* monoclinic sodium gold sulfide (NaAuS) in C2/m: r2SCAN meta-GGA volumetric mass density 5.47 g/cm3, decomposition energy ΔEd (compound minus competing phases) 32 meV/atom, crystal binding energy relative to isolated atoms 3.24 eV per atom
* monoclinic indium vanadium oxide (InV3O9) in C2/m, (2 0 -1) slab: r2SCAN+rVV10 γ_surf 0.88 J/m^2
* cubic yttrium aluminum hydride (Y3AlH) in Pm-3m: r2SCAN meta-GGA volumetric mass density 4.44 g/cm3, decomposition energy ΔEd (compound minus competing phases) 121 meV/atom, crystal binding energy relative to isolated atoms 3.98 eV per atom, N(EF) 0.56 per eV per atom
* CaMo2O4 in Pnma: r2SCAN+U largest site-resolved magnetic moment 1.67 Bohr magnetons, saturation magnetization 0.00 T, lowest energy among non-FM spin configurations, referenced to FM -120 meV per magnetic atom
* monoclinic MnSc2Se2S2 in Cm: HSE06 hybrid DFT largest site-resolved magnetic moment 4.41 Bohr magnetons, saturation magnetization 0.00 T, lowest energy among non-FM spin configurations, referenced to FM -9 meV per magnetic atom
* orthorhombic ordered In0.5Ga0.5O in Ima2: HSEsol cell volume per atom 14.3 Å³ per atom
* hexagonal Cs3LiZnGaSb3 in P-6: HSE06+D3 calculated smallest valence-to-conduction band separation at the same k-point 1.45 eV, volumetric mass density 4.79 g/cm3, decomposition energy ΔEd (compound minus competing phases) 44 meV/atom
* rhombohedral Bi2GeSe4 in R-3m: r2SCAN+D4 formation energy -0.35 eV per atom
* orthorhombic zinc nickel oxide (ZnNi4O8) in Imm2: r2SCAN+U bulk modulus K 154 GPa
* rhombohedral Pb3Sb4O9 in R3: r2SCAN meta-GGA bulk modulus K 23 GPa
* hexagonal Mo-Zn compound MoZn2 in P63/mmc: r2SCAN meta-GGA r2SCAN resistivity of a square wire of width 8 nm at 300 K 42.6 micro-ohm cm
* FeAlF6 in R-3: r2SCAN+U formation energy -3.25 eV per atom
* triclinic TlBaGa3Si5O16 in P1, temperature: 300: Boltzmann equation in PET-MAD, on a structure that the potential relaxed and DFT didn't average phonon broadening relative to mode frequency at 300 K from the BTE with a machine-learning force field 9.34 %
* monoclinic Be2Ge2As3P in C2: Boltzmann equation in r2SCAN r2SCAN BTE coherent share of κ_lat at 300 K 0.09 %, r2SCAN Boltzmann-transport lattice thermal conductivity anisotropy (highest/lowest direction) at 300 K 1.03, κ_lat along the lowest-conductivity axis (T = 300 K, BTE, r²SCAN) 40.43 W/(m K), mean relative phonon linewidth at 300 K (BTE, r2SCAN) 0.29 %, lattice thermal conductivity (κxx + κyy + κzz)/3 at 300 K in r2SCAN 41.3 W/(m K)
* cubic ordered GaSb0.25As0.75 in P-43m: G₀W₀@r2SCAN, with spin-orbit coupling where it matters, at 300 K p-type DOS effective mass md* at the G₀W₀ level 0.52 m_e
* monoclinic lithium barium niobium nitride (Li3Ba2NbN4) in Cc: HSE06 hybrid DFT formation energy -0.86 eV per atom